Calculated properties

Calculations on the (001) surface of Sc7Co2Te2 (Imm2) with r2SCAN yield a surface energy σ of 0.98 J/m2.
Calculations on Mo3Co2N (P4132) with r2SCAN yield a maximum on-site magnetic moment of 1.65 μ_B, a μ_0M_s of 0.48 T, a magnitude of the spin polarisation P at the Fermi energy of 53 % and a FM stabilisation energy against the most favourable competing order of 24 meV per magnetic atom.
With Boltzmann equation in the hybrid HSE06, with Si's mass set to 127.6, we obtain for Sc2SiTe (I41/amd) (temperature: 300, grain: 20, mass of: Si, mass: 127.6) (remark: without scattering by electrons; metallic, and in good metals electrons carry most of the heat; the lattice part leaves out scattering by electrons, so may be too high) an average κ_L at 300 K (HSE06 BTE, one element's mass modified) of 11.70 W m-1 K-1, a lattice thermal conductivity along the most conductive direction at 300 K from the Boltzmann transport equation (HSE06, atomic mass of one element changed) of 13.14 W m-1 K-1, a HSE06 Boltzmann-transport lattice thermal conductivity κ_l along the poorest-conducting direction at 300 K after mass substitution on one element of 8.80 W m-1 K-1, a lattice thermal conductivity anisotropy ratio κ_max/κ_min at 300 K (BTE, HSE06, one element's mass changed) of 1.49, an average κ_L without isotope scattering at 300 K (HSE06 BTE, one element's mass modified) of 12.03 W m-1 K-1 and a lattice thermal conductivity along the a axis at 300 K from the Boltzmann transport equation using HSE06, with the mass of one element altered of 13.14 W m-1 K-1.
With HSE06, we obtain for the potassium arsenide KAs (P212121) a computed band gap of 1.33 eV.
With Boltzmann equation in r2SCAN+rVV10, we obtain for Bi2GeTe4 (R-3m) a mean relative phonon linewidth at 300 K (dispersion-corrected r2SCAN) of 8.7 %.
With an index that was given by hand, we obtain for IrAl3 intermetallic (P63/mmc) (gap: HSE06) (remark: with an index that was given by hand) a best focus (BF) difference between two pitches on the photomask of 12.1 nm, a thickness for OD 3 at 193 nm of 30 nm, a dense-line contrast of the mask of 96.4 %, a film refractive index at 193 nm of 5.80 and a film extinction coefficient at 193 nm of 3.00.
Calculations on arsenopyrite-type FeAsSe with r2SCAN+rVV10 yield a phononic thermal conductivity κ_ph parallel to the crystallographic a axis at 300 K from the BTE at the r2SCAN level of 27.14 W m-1 K-1, a b-axis lattice thermal conductivity at 300 K from the Boltzmann transport equation with r2SCAN of 27.08 W m-1 K-1, a lattice thermal conductivity along the c axis at 300 K (BTE, r2SCAN) of 27.87 W m-1 K-1, a r2SCAN BTE mean free path Λ_50 at 50% thermal conductivity accumulation at 300 K of 73.9 nm, a r2SCAN-BTE orientationally averaged lattice thermal conductivity at 300 K in the isotopically pure limit of 28.83 W m-1 K-1 and a four-phonon scattering fraction for heat-carrying modes at 300 K from the Boltzmann transport equation with r2SCAN of 3.1 %.
Calculations on the strontium neodymium oxide Sr3Nd4O9 (Cc) with r2SCAN+rVV10 (remark: 4f moments left out) yield a magnetic moment per atom of 0.00 Bohr magnetons per atom.
Calculations on the strontium copper silicide SrCu4Si3 (P4/mmm) with r2SCAN yield a D_calc of 5.57 g/cm^3, an E_hull (compound itself excluded from the hull) of 94 meV atom⁻¹, an E_coh per atom of 4.12 eV per atom and a DOS at E_F of 0.39 per eV per atom.
Calculations on ordered Zr0.5Ti0.5Pt3 (P63/mmc) with r2SCAN yield a spin polarization of the current (negative for minority spin) of 0.00 %, a smallest principal plasma frequency of 1.37 eV, a largest plasma energy ħω_p along any direction of 2.42 eV, a resistivity × mean free path (ρλ) of 75.0 10⁻¹⁶ Ω m², a best-axis ρλ product of 38.7 10⁻¹⁶ Ω m² and a ρλ figure of merit along the least favorable axis of 141.4 10⁻¹⁶ Ω m².
With HSE06 with spin-orbit coupling where it matters, at 300 K, we obtain for ZnAl2SnP4 (I-42m) a conduction-band DOS effective mass from HSE06 of 0.56 mₑ.
With r2SCAN+rVV10, we obtain for Hg3HfSe2Cl6 (P21/c) a B_0 of 25 GPa.